Calculated properties

compound; theory; electron effective mass [m_e]
layered caesium antimony iodide; r2SCAN+rVV10; 0.28